Computed values

crystal, symmetry, system, theory, volume [Å³ per atom]
Au2InBi intermetallic, "P4/mmm, tetragonal", uniaxial strain ∥ [100]: -1.5%, PET-MAD-S 1.6 (machine-learned potential), 24.4
In4GaAs4Bi, "R3m, rhombohedral", -, DFT (PBEsol), 28.9